Computed values

HfZrCuSi4, film, in (001) orientation,, thickness ≈ 7 Å, indices referred to the ordered cell, Au substituted for the outermost Cu by HISS => calculated E_gap 0.0 eV
MgScPt (P-62m), (10-10) surface, 18.4 Å film by PBEsol => work function Φ 3.5 eV
orthorhombic Zn4SSe2Te (Amm2, #38) by r²SCAN => CBM effective mass 0.15 mₑ
CaNi2Ga (P63/mmc), (10-10) surface, 10.6 Å film by LDA (remark: doubtful: it includes the strain energy of another functional's geometry) => surface formation energy 2.1 J m-2
orthorhombic W3Ti5Si8 (Pmm2, #25) by BEEF-vdW => mean density of states in a window of roughly ±0.4 eV centred on EF 0.564 states/eV per atom
monoclinic Y6Ta12ON23 (Cm, #8) by r²SCAN => mean density of states in a window of roughly ±0.4 eV centred on EF 0.170 states/eV per atom
BeCd2O3 (Cmc21), (110) surface, 5.0 Å film by HSE06 => VBM depth below vacuum 6.1 eV
rhombohedral YSc6InN8 (R3m, #160), neutral vacant nitrogen site (site 1 of 8), 48-atom cell, μi = μi(pure element) by HSE06 (remark: doubtful: it includes the strain energy of another functional's geometry) => formation enthalpy 3.7 eV
tetragonal YCu4AlGa (I-4m2, #119) by vdW-DF-C09 => calculated E_gap 0.0 eV
monoclinic PdAu4In(1 0 0) slab (C2/m, #12), thickness t = 4.3 Å by HSE06 (remark: doubtful: it includes the strain energy of another functional's geometry) => surface formation energy 1.0 J m-2
orthorhombic Ta6Mo2W3Co (Immm, #71) by PET-OMat-S (machine-learned potential) => bulk modulus 226 GPa
trigonal IrCu2 (P-3m1, #164) by r²SCAN-L => ΔHf 0.1 eV/atom